We ran hybrid DFT (HSE06) on Ag2MgSnTe4 (I-42m) and found that its calculated direct band gap is 0.82 eV and its calculated SOC-corrected band gap is 0.59 eV.
When the (001) surface of Hf2Zr2N3 (C2/m) is calculated with DFT (r2SCAN), the work function φ is 3.53 eV.
When the (0001) face of alpha-germanium(IV) nitride is calculated with DFT (r2SCAN), the surface formation energy is 2.11 J/m2.
When BiScTe3 (P21/m) is calculated with r2SCAN+rVV10, the density is 6.39 g/cc, the ΔE vs. competing phases is 27 meV atom⁻¹ and the energy of cohesion is 3.66 eV atom⁻¹.
When the (11-23) face of PtICl (R-3m) is calculated with r2SCAN+rVV10, the surface formation energy is 0.15 J/m2.
When NbTe5 (Cmcm) is calculated with DFT (r2SCAN), the largest site-resolved magnetic moment is 0.65 μB, the saturation magnetization is 0.00 T, the modulus of the electron spin polarization P(EF) is 0.00 % and the magnetic energy difference ΔE = E_other − EFM (lowest-energy other order) is -44 meV per magnetic atom.
When Fe4GeC12O12S4 (P-1) is calculated with r2SCAN+rVV10, the formation energy from the elements is -0.67 eV atom⁻¹.
We ran r2SCAN+rVV10 on Cs2ZnF4 (I4/mmm) and found that its calculated band-gap energy is 5.44 eV.
We ran r2SCAN+rVV10 on ordered AgAlTe1.5S0.5 (C2) (remark: no self-trapped carrier was found) and found that its energy gain upon hole self-trapping is 0.00 eV.
When the (110) face of Ta2VIr (Fm-3m) is calculated with DFT (r2SCAN), the surface formation energy is 2.80 J/m2.
We ran r2SCAN+U on a neutral Mo vacancy in TaMoO4 (Cmmm) and found that its total magnetic moment change ΔM upon vacancy formation is 0.00 μB.
We ran hybrid DFT (HSE06) on RbInO (C2/m) and found that its calculated band-gap energy is 1.11 eV.
We ran DFT (r2SCAN) on the (010) face of CsCdAuS2 (Cmme) and found that its VBM depth below vacuum is 2.92 eV.
We ran r2SCAN+rVV10 on Rb4In2Te5 (P-1) and found that its density is 4.37 g/cc, its ΔE vs. competing phases is 15 meV atom⁻¹ and its energy of cohesion is 2.91 eV atom⁻¹.
When the (111) surface of TiWB (Cmcm) is calculated with DFT (r2SCAN), the work function φ is 4.66 eV.
We ran DFT (r2SCAN) on CoAl4 (Cmmm) and found that its density is 3.71 g/cc, its ΔE vs. competing phases is 72 meV atom⁻¹, its energy of cohesion is 4.05 eV atom⁻¹ and its density of states at the Fermi level is 0.20 per eV per atom.